First-principles data

DFT-r2SCAN run on N on O's site in amorphous In-Ga-Zn oxide (In:Ga:Zn = 2:2:1), at an O site originally bonded to Ga at 1.93 Å, In at 2.09 Å, Zn at 2.15 Å, In at 2.15 Å (remark: a learned potential made the glass; not checked against measurements, and a related check on crystals missed; one site in one model) finished: charge-state transition level (+1/-1) referenced to the VBM = 0.69 eV
DFT-HSE06 run on α-Al2O3 in R-3c, interstitial Mn (remark: a lower state may be missing; less sure for a partly filled d or f shell; the host's gap may be too narrow; this method missed its lab check) finished: charge-state transition level (+1/-2) referenced to the VBM = 7.45 eV, charge-state transition level (+1/-2) under the CBM = 0.66 eV
DFT-HSE06 run on alpha-quartz SiO2 in P3221, no. 154, magnesium-hydrogen pair (Mg_Si–H_i), N↑ − N↓ equivalent to 0 μB at q = +1 and 1 μB at q = 0, higher-lying local minimum at q = 0 (remark: it has rearranged away from the named sites) finished: charge-state transition level (+1/0) referenced to the VBM = 1.75 eV, donor ionization energy (+1/0) = 6.07 eV
DFT-HSE06 run on wurtzite GaN in P63mc, Au on Ga's site, net spin 1 μB at charge -1 and 0 μB at charge -2 finished: charge-state transition level (-1/-2) referenced to the VBM = 2.21 eV, charge-state transition level (-1/-2) under the CBM = 1.00 eV